First-principles data

RPBE predicts that a single adsorbed platinum atom on (0001)-oriented ruthenium strained 3% in biaxial tension (remark: not checked against measurements) has an E_d (hopping, easiest direction) of 0.387 eV.

RPBE predicts that a single Co adatom on the Cu_0.75Pd_0.25 top layer of Cu(100) (remark: not checked against measurements; the added element's arrangement is assumed) has an E_d (hopping, easiest direction) of 0.568 eV and an adatom–surface atom exchange barrier, E_ex of 0.719 eV.